DFT results

## AuBi2As (R3m), Sn_Bi defect (site 1 of 2), 25% Sn doping
r²SCAN results
unit-cell edge length a: 3.994 Å
c: 22.44 Å
mean dopant-site bond length (CN = 6): 2.852 Å
per-atom volume change ΔV/V0: -1.774 %

## Zr3FeSi3 (C2/m)
GGA-PBEsol results
unit-cell edge length a: 9.853 Å
b-axis length: 3.831 Å
c: 12.79 Å

## CsICl6 (R-3m)
r²SCAN results
unit-cell edge length a: 10.06 Å
c: 9.008 Å

## SrZrCu10 (Pmmm), Pd_Cu defect (site 2 of 5), substitution level 1/20
r²SCAN results
unit-cell edge length a: 4.024 Å
b-axis length: 4.999 Å
c: 8.802 Å
mean dopant-site bond length (CN = 8): 2.645 Å
per-atom volume change ΔV/V0: 0.861 %

## In3Te4 (R-3m)
r2SCAN+D3(BJ) results
unit-cell edge length a: 4.284 Å
c: 40.86 Å
experiment: a = 4.27, c = 40.9 Å (hR7)

## CaZnF5 (C2/c), Al_Zn defect, substitution level 1/4
r²SCAN results
unit-cell edge length a: 8.929 Å
b-axis length: 6.300 Å
c: 7.697 Å
mean dopant-site bond length (CN = 6): 1.811 Å
per-atom volume change ΔV/V0: -2.009 %

## D019 Fe3Ge (P6_3/mmc), Ni_Fe defect, substitution level 1/18
GGA-PBEsol results
unit-cell edge length a: 5.048 Å
c: 4.140 Å
mean dopant-site bond length (CN = 12): 2.528 Å
per-atom volume change ΔV/V0: -0.227 %

## CaTaNO2 (I4/mcm), W_Ta defect, substitution level 1/8
r²SCAN results
unit-cell edge length a: 5.462 Å
c: 8.124 Å
mean dopant-site bond length (CN = 6): 1.992 Å
per-atom volume change ΔV/V0: -0.193 %